Simulation summary

Crystal  Space group  Case  Method  Result
ZrTiSe4  P2/m  sheet, 1 layer  PBE+D3(BJ)  mean nearest-neighbour distance 2.591 angstrom; out-of-plane distance between the outermost atoms 3.213 angstrom; a 3.623 angstrom; lattice parameter b 6.274 angstrom
CsCl-type AgSc(110) surface  -  12.0 Å thick layer  PBEsol  mean nearest-neighbour distance 2.858 angstrom; film thickness t from the outermost nuclear positions 9.567 angstrom; smallest interatomic separation 2.798 angstrom
PtCo(001) surface  P2/m, monoclinic  19.4 Å thick layer  PBEsol  mean nearest-neighbour distance 2.549 angstrom; film thickness t from the outermost nuclear positions 17.31 angstrom; smallest interatomic separation 2.511 angstrom
AuZnGe$_{2}$(100) surface  Pmn2$_{1}$, orthorhombic  8.0 Å thick layer  PBE  mean nearest-neighbour distance 2.583 angstrom; film thickness t from the outermost nuclear positions 6.606 angstrom; smallest interatomic separation 2.555 angstrom
SnCuCo(11$\bar{2}$0) surface  P6$_{3}$/mmc, hexagonal  6.4 Å thick layer  PBEsol  mean nearest-neighbour distance 2.557 angstrom; film thickness t from the outermost nuclear positions 4.857 angstrom; smallest interatomic separation 2.523 angstrom
fluorite-type CoSi2  Fm-3m  (111) surface, 18.4 Å film  PBEsol  mean nearest-neighbour distance 2.291 angstrom; film thickness t from the outermost nuclear positions 16.67 angstrom; smallest interatomic separation 2.268 angstrom
ordered CdS$_{0.6}$Se$_{0.4}$(11$\bar{2}$0) surface  R3m, rhombohedral  8.5 Å thick layer  PBE  mean nearest-neighbour distance 2.548 angstrom; film thickness t from the outermost nuclear positions 7.111 angstrom; smallest interatomic separation 2.493 angstrom
BiAgS$_{2}$(11$\bar{2}$0) surface  R$\bar{3}$m, rhombohedral  4.0 Å thick layer  PBEsol  mean nearest-neighbour distance 2.412 angstrom; film thickness t from the outermost nuclear positions 2.046 angstrom; smallest interatomic separation 2.373 angstrom
BiAs(100) surface  C2/m, monoclinic  14.4 Å thick layer  PBEsol  mean nearest-neighbour distance 2.702 angstrom; film thickness t from the outermost nuclear positions 12.56 angstrom; smallest interatomic separation 2.606 angstrom
Pb$_{4}$C$_{3}$Ge(11$\bar{2}$0) surface  P3m1, trigonal  9.8 Å thick layer  PBE  mean nearest-neighbour distance 2.325 angstrom; film thickness t from the outermost nuclear positions 9.574 angstrom; smallest interatomic separation 2.198 angstrom
HfZr  P-6m2  (11-20) surface, 4.8 Å film  PBE  mean nearest-neighbour distance 2.975 angstrom; film thickness t from the outermost nuclear positions 3.037 angstrom; smallest interatomic separation 2.932 angstrom
PtHfS$_{2}$Se$_{2}$(110) surface  Imm2, orthorhombic  15.8 Å thick layer  PBE  mean nearest-neighbour distance 2.468 angstrom; film thickness t from the outermost nuclear positions 13.70 angstrom; smallest interatomic separation 2.391 angstrom
AgW$_{2}$(010) surface  Fmmm, orthorhombic  4.4 Å thick layer  PBE  mean nearest-neighbour distance 2.598 angstrom; film thickness t from the outermost nuclear positions 2.703 angstrom; smallest interatomic separation 2.451 angstrom
Cs$_{3}$BrI$_{2}$(110) surface  P4/mmm, tetragonal  12.5 Å thick layer  PBEsol  mean nearest-neighbour distance 3.730 angstrom; film thickness t from the outermost nuclear positions 9.577 angstrom; smallest interatomic separation 3.585 angstrom
C49 TiSi$_{2}$(001) surface  Cmcm, orthorhombic  8.9 Å thick layer  PBEsol  mean nearest-neighbour distance 2.463 angstrom; film thickness t from the outermost nuclear positions 7.333 angstrom; smallest interatomic separation 2.365 angstrom
MoW$_{2}$(010) surface  Cmmm, orthorhombic  19.1 Å thick layer  PBE  mean nearest-neighbour distance 2.707 angstrom; film thickness t from the outermost nuclear positions 17.19 angstrom; smallest interatomic separation 2.637 angstrom